When an Au_Hf center in baddeleyite-type HfO2 (total magnetic moment 0 μB for q = +1 and 1 μB for q = 0, metastable configuration at q = 0) is calculated with HSE (remark: one charge is never the lowest (negative U); from an extrapolated curve; such barriers missed their lab check, and real ones can be far lower), the classical electron capture barrier at charge +1 from the configuration coordinate diagram is 1.73 eV.